Simulation summary

With r²SCAN, we obtain for NiTi₂S₄ (P2/m, monoclinic) an incompressibility of 80 GPa.